{"compound": "hydroxylated (101) face of α-cristobalite SiO₂ with 4.9 OH nm⁻² present as single silanols", "system": "band of the C-C stretch of CH3 bonded to C (mixed with the skeletal bend at C bonded to three C and Hf; 2 modes per cell) at the reacting site after the step O-H* + Hf(MeCp)2Me(OMe) → O-Hf(MeCp)2Me* + MeOH, 1.6 nm² per periodic cell", "method": "DFT (PBEsol)", "remark": "the product may have lower forms", "mean length of the stretching bonds [Å]": 1.493}